First-principles data

R3m γ-InSe with 6.25% Si_In (Si concentration 1.1×10²¹ cm⁻³), bulk layered crystal, periodic array of neutral dopants, site beside 3 Se and 1 In (in its layer's upper half, along z), at the undoped r2SCAN+rVV10 lattice, a competing form, moved to the site beside 3 Se and 1 In (in its layer's lower half, along z), site symmetry 3m | r2SCAN+rVV10 (remark: not checked against measurements) | total energy relative to the favored structure with 3m site symmetry: 0.00 eV | mean bond distance between the silicon atom and its first neighbours: 2.445 Å | smallest first-neighbour distance around silicon: 2.366 Å | longest bond distance from Si to its first coordination shell: 2.681 Å | displacement of the Si atom from its ideal lattice site: 0.14 Å
BN in the cubic F-43m structure with 3.12% of the N atoms replaced by Ge (2.7×10²¹ cm⁻³), periodic array of neutral dopants, at the undoped r2SCAN lattice, a competing form, site symmetry -43m | DFT-r2SCAN (remark: not checked against measurements) | total energy relative to the favored structure with 3m site symmetry: 0.15 eV | mean bond distance between the germanium atom and its first neighbours: 1.830 Å | displacement of the Ge atom from its ideal lattice site: 0.00 Å | total spin moment per impurity: 1 Bohr magnetons